{"compound": "LaIr2Ga2", "space_group": "P4/nmm", "system": "(100) surface, 4.3 Å film", "method": "BLYP", "remark": "doubtful: it includes the strain energy of another functional's geometry", "γ_surf [J/m²]": 0.96}
{"compound": "Zn4HfSnO8", "space_group": "P2/m", "system": "neutral O vacancy (V_O) (next to 2 Hf and 2 Zn), 28-atom cell, from the pure elements", "method": "MS-PBEl", "remark": "doubtful: it includes the strain energy of another functional's geometry", "formation energy [eV]": 4.76}
{"compound": "L12 TiPd3", "system": "Li substituting for Pd (Li_Pd), 1 in 24", "method": "HSE06 hybrid DFT", "ΔE_sub [eV]": 1.28}
{"compound": "VMoP2", "space_group": "P-3m1", "system": "neutral vanadium vacancy (Vac_V), 36-atom cell", "method": "PBEsol+DMFT", "max. long-lived d moment (PM state) [Bohr magnetons]": 0.208, "largest instantaneous d-shell magnetic moment [Bohr magnetons]": 1.855}
{"compound": "Sc5SiS5", "space_group": "C2/m", "system": "neutral Sc vacancy (V_Sc) (site 3 of 3), 44-atom cell, from the pure elements", "method": "DFT-LDA", "remark": "doubtful: it includes the strain energy of another functional's geometry", "formation energy [eV]": 4.94}
{"compound": "orthorhombic MgSiN2", "space_group": "Pna21", "system": "Pt substituting for Si, 1 in 8", "method": "PET-OMat-S (machine-learned potential)", "ΔE_sub [eV]": 7.90}
{"compound": "Sc6Zr3SO2", "space_group": "C2/m", "method": "MACE-MPA-0 (machine-learned potential)", "mean atomic volume [Å3/atom]": 18.8}
{"compound": "strontium stannate (SrSnO3)", "space_group": "P2_1/m", "system": "neutral H in an interstitial position (H_i), 30-atom cell", "method": "PBEsol+D3(BJ)", "remark": "doubtful: the moment doesn't fit the electron count, so bands are partly filled on this k-mesh", "net magnetic moment of the simulation cell (spin only) [Bohr magnetons]": 0.888, "maximum local spin moment [Bohr magnetons]": 0.281}
{"compound": "Ir4Co3Ru2", "space_group": "Imm2", "method": "vdW-DF2", "remark": "doubtful: it includes the strain energy of another functional's geometry", "E_mix (ref. Ir4Co5 and Ir4Ru5, both I4/mmm) [meV atom⁻¹]": 45.45}
{"compound": "Ti3PdAl2", "space_group": "Cmmm", "method": "DFT-LDA", "electronic DOS in a window of about ±0.2 eV centered on the Fermi energy [states/eV per atom]": 0.927}
{"compound": "RbKAg2Te2", "space_group": "P-3m1", "system": "(11-20) surface, 7.1 Å film", "method": "HSE06 hybrid DFT", "mean nearest-neighbour distance [Å]": 2.939, "slab thickness d between the centres of the outermost atoms [Å]": 5.171, "minimum nearest-neighbour distance [Å]": 2.645}
{"compound": "CeCoGe3", "space_group": "I4mm", "system": "(100) surface, 6.4 Å film", "method": "optPBE-vdW", "remark": "doubtful: it includes the strain energy of another functional's geometry", "γ_surf [J/m²]": 1.05}
{"compound": "AuTlBr4", "space_group": "C2/m", "system": "sheet, 1 layer", "method": "r2SCAN+rVV10", "ionization potential [eV]": 6.81}
{"compound": "A15 V3Pd", "system": "Zn substituting for vanadium (Zn_V), 16.7% Zn", "method": "r2SCAN meta-GGA", "average bond length at the dopant site (14 nearest neighbors) [Å]": 2.763, "relative change in volume per atom [%]": 0.076}
{"compound": "RuCoNiAl", "system": "(100) film, about 7 Å thick, with Ir for the outermost Al", "method": "r2SCAN meta-GGA", "net magnetization [μB per atom]": 1.05}
{"compound": "TaMo3W4B4", "space_group": "Amm2", "method": "PET-OMat-S (machine-learned potential)", "maximum zone-centre phonon frequency ω_max of the modelled cell [1/cm]": 566.6}